Calculated properties

When Ca4RhZr4Ge7O28 [P1, no. 1] is calculated with r2SCAN meta-GGA, the cell volume per atom is 13.5 Å^3/atom.

We ran r2SCAN meta-GGA on a (001)-oriented surface of La2Rh2Zn15 [C2/m, no. 12] and found that its r2SCAN molecular adsorption energy of H2 is -0.16 eV.

When YBi15Nb16O64 [P1] is calculated with r2SCAN meta-GGA, the cell volume per atom is 13.7 Å^3/atom.

We ran r2SCAN meta-GGA on a (501)-oriented surface of Fe4Co [I4/m, no. 87] and found that its WF is 4.12 eV.

When VIr2 [P-3m1, no. 164] is calculated with r2SCAN meta-GGA (remark: the magnetic order is undecided), the total magnetic moment per atom is 0.04 μB per atom.

When Ag3P2O7 [Imma, no. 74] is calculated with r2SCAN meta-GGA, the ρ is 4.85 g/cm^3, the formation energy ΔEcp relative to the most competing phases is -12 meV/atom and the E_coh per atom is 4.44 eV/atom.

When chlorine at an interstitial site in β-SiB3 is calculated with a hydrogen-like model (on r2SCAN's band mass) (remark: a hydrogen-like estimate), the donor level below the CBM is 0.05 eV and the distance of the deepest charge transition level from the closer band edge is 0.05 eV.

We ran r2SCAN meta-GGA on CuGa3As2Se2 [P-4m2, no. 115] and found that its ρ is 5.40 g/cm^3, its formation energy ΔEcp relative to the most competing phases is 9 meV/atom and its E_coh per atom is 3.41 eV/atom.

We ran r2SCAN+rVV10 on Cu2ZnGeS4 [Pc, no. 7] and found that its bulk modulus B0 is 86 GPa.

When a (0001)-oriented surface of Fe3Co2Ga3 [R3m, no. 160] is calculated with r2SCAN meta-GGA, the surface energy σ is 1.44 J/m².

When Mg4TeSe2S [P-4m2] is calculated with vdW-DF3-opt2, the ρ is 3.18 g/cm^3 and the formation energy ΔEcp relative to the most competing phases is 44 meV/atom.

We ran HSE06 hybrid DFT on HgCdTeS [Pmc2_1, no. 26] and found that its theoretical minimum vertical gap between the valence and conduction bands is 0.68 eV.